First-principles data

PbSi8C (R3m) by DFT-LDA (remark: doubtful: it includes the strain energy of another functional's geometry) => E_form 0.37 eV per atom
tetragonal Heusler Rh2MnSb by DFT-LDA => E_form -0.21 eV per atom
GaAlSSe2 (P4_3) by SG4 => E_form -0.67 eV per atom
ordered SrTa0.5Nb0.5NO2 (P4bm) by DFT (PBEsol) => E_form -2.45 eV per atom
TaTl2SBr5 (I4mm) by HSE06 hybrid DFT => E_form -1.03 eV per atom
K2TlAs (Amm2) by r2SCAN meta-GGA => E_form -0.42 eV per atom
CSe2 (Pa-3) by SG4 (remark: doubtful: it includes the strain energy of another functional's geometry) => E_form 0.80 eV per atom
NiCeSi (P6_3/mmc) by DFT-LDA (remark: doubtful: it includes the strain energy of another functional's geometry) => E_form -0.69 eV per atom
SiTe3 (P4/mmm) by SCAN+rVV10 => E_form 0.26 eV per atom
BiPd4InSb2 (P1) by HSE06 hybrid DFT (remark: doubtful: it includes the strain energy of another functional's geometry) => E_form -0.57 eV per atom
ZnY3N (P4/mmm) by WC => E_form -0.83 eV per atom
Bi3AsS3Te3 (Pm) by r2SCAN+rVV10 => E_form -0.25 eV per atom
Sc2IrCo (P4/mmm) by revTPSS => E_form -0.66 eV per atom
Ta5C3Sb2 (R-3m) by optB88-vdW (remark: doubtful: it includes the strain energy of another functional's geometry) => E_form -0.35 eV per atom
MoTi3HfTe10 (P3m1) by rev-vdW-DF2 => E_form -0.59 eV per atom
Ca4AgGeN2 (Amm2) by HSE06 hybrid DFT (remark: doubtful: it includes the strain energy of another functional's geometry) => E_form -0.62 eV per atom
MnCu2GeS2Te2 (C2) by r2SCAN meta-GGA => E_form -0.39 eV per atom
In4B3As7 (R3m) by r2SCAN meta-GGA => E_form 0.12 eV per atom
Al2RuSr (Cmcm) by DFT-LDA (remark: doubtful: it includes the strain energy of another functional's geometry) => E_form -0.33 eV per atom
In2CuSb (Amm2) by HSE06 hybrid DFT (remark: doubtful: it includes the strain energy of another functional's geometry) => E_form 0.04 eV per atom
Cs3SbO4 (Imm2) by DFT (PBEsol) => E_form -1.60 eV per atom
Hg2SnPb3Te6 (Cmmm) by DFT (PBEsol) => E_form -0.23 eV per atom
Cd2NiC10N4O8H14Cl4 (P-1) by BEEF-vdW => E_form -0.61 eV per atom
ordered Zr5Mo0.5W0.5 (P-1) by optB88-vdW (remark: doubtful: it includes the strain energy of another functional's geometry) => E_form 0.02 eV per atom
BiAuBaS3 (P2_1/m) by SCAN (remark: doubtful: it includes the strain energy of another functional's geometry) => E_form -0.97 eV per atom
PdNiMgSrSi2 (P2/m) by r2SCAN meta-GGA => E_form -0.60 eV per atom
NbO2 (C2/m) by MACE-MPA-0 (machine-learned potential) => E_form -2.58 eV per atom [experiment: NbO2 (deformed rutile, I41/a): formation enthalpy -187.8 kcal/mol, or -2.715 eV/atom (298.15 K, third-law analysis of data at 1100-1300 K, equilibrium with Nb)]
Rh2MnY (Pmmm) by PET-OMat-S (machine-learned potential) => E_form -0.48 eV per atom
InZr2Se4 (P2/m) by MACE-MPA-0 (machine-learned potential) => E_form -1.16 eV per atom
Si3C4 (C2/m) by HSE06 hybrid DFT (remark: doubtful: it includes the strain energy of another functional's geometry) => E_form 0.14 eV per atom
CdBaNaSb (P4/nmm) by r2SCAN meta-GGA => E_form -0.50 eV per atom
K2CaI4 (C2/m) by PET-MAD-S 1.6 (machine-learned potential) => E_form -1.91 eV per atom